tetragonal (P4mm) BaTiO₃(001) sandwiched between short-circuited V(001) electrodes, 17 cation planes thick, ending in BaO, bcc V strained to fit the film, started as one domain, polarity named as it started, planes counted from the interface that the polarization points away from / r²SCAN+rVV10 (remark: not checked against measurements; the electrode is strained by up to 5.9%; the film split into two opposed domains, so its polarization and field are only means) / avg. cation Bader charge, cation plane no. 13: 1.56 e / avg. cation Bader charge, cation plane no. 14: 2.25 e / avg. cation Bader charge, cation plane no. 15: 1.56 e / avg. cation Bader charge, cation plane no. 16: 2.21 e / avg. cation Bader charge, cation plane no. 17: 1.43 e
tetragonal-phase (P4mm) PbTiO₃(001) with RuO₂-terminated SrRuO₃(001) top and bottom contacts shorted together, 17 cation planes thick, ending in PbO, cubic perovskite SrRuO3 strained to fit the film, abrupt single-domain model, with La in place of all the outermost cations at its top interface, polarized away from the top interface, planes counted from the interface that the polarization points away from / r²SCAN+rVV10 (remark: not checked against measurements) / avg. cation Bader charge, cation plane no. 13: 1.43 e / avg. cation Bader charge, cation plane no. 14: 2.30 e / avg. cation Bader charge, cation plane no. 15: 1.43 e / avg. cation Bader charge, cation plane no. 16: 2.29 e / avg. cation Bader charge, cation plane no. 17: 1.42 e